Simulation summary

HISS run on Rh2PtIn (I4/mmm), (100) surface, 4.0 Å film finished: computed band gap = 0.0 eV
DFT-PBEsol run on Fe₃Pt, (100) thin film, ca. 7 Å thick finished: work function = 4.7 eV
DFT-r2SCAN run on hexagonal InSn(11-20) slab (P-6m2), 4.9 Å thick layer (remark: doubtful) finished: density of states within about 0.2 eV of the Fermi level = 0.606 states/eV per atom
r2SCAN+rVV10 run on monoclinic ordered GeSb₂S₁.₅Te₂.₅ (Cm), Cu_Ge center (site 2 of 2), on 1 of 6 sublattice sites (remark: doubtful) finished: net spin moment of the cell = 0.318 μB, largest spin moment on one atom = 0.024 μB
PET-OMAD-S (machine-learned potential) run on Ti7Sn4 (R-3m), (10-11) surface, 4.8 Å film finished: surface energy = 1.6 J/m2
HSE06+SOC run on trigonal InSiTe₃ (P-31m) finished: computed widest gap near the Fermi level = 0.883 eV, computed gap between filled and empty levels = 0.883 eV
DFT-PBEsol run on Ta2IrNi8 (C2/m) finished: volume = 12 Å³/atom
DFT-r2SCAN run on tetragonal FeCoNi₃(110) slab (I4mm), 5.2 Å thick layer finished: surface energy = 2.5 J/m2
PET-OMAD-S (machine-learned potential) run on rhombohedral Mg₅Zn(10-10) slab (R32), 4.6 Å thick layer finished: surface energy = 0.8 J/m2
PET-OMat-S (machine-learned potential) run on Mo4Ge3Si5 (P4mm), Ta substituting for Mo (site 4 of 4), 1 in 16 finished: substitution energy = 0.1 eV
DFT-HSE06 run on SrY4In5 (P4/mmm), (110) surface, 10.6 Å film finished: computed band gap = 0.0 eV
DFT-HSE06 run on cubic Rh₃Ni(111) slab (Pm-3m), 6.4 Å thick layer finished: net moment = 0.7 μB/atom
DFT-HSE06 run on Mg2Cd2S3Te (R3m), (11-20) surface, 6.3 Å film finished: mean distance to the nearest neighbour = 2.474 Å, distance between the film's outermost nuclei = 4.998 Å, shortest distance between two atoms = 2.367 Å
r2SCAN+D3(BJ)+SOC run on TiRuSi (Pnma), (010) surface, 7.9 Å film (remark: doubtful: it includes the strain energy of another functional's geometry) finished: surface energy = 3.1 J/m2
DFT-PBEsol run on monoclinic TiHf₂NbC₄ (P2/m), Va_Hf⁰ center (site 2 of 2), 32-atom cell, chemical potentials of the pure elements finished: defect formation energy = 7.9 eV
BLYP run on tetragonal La₂Ir₄GaSi₃ (P-4m2) finished: density of states within about 0.4 eV of the Fermi level = 0.559 states/eV per atom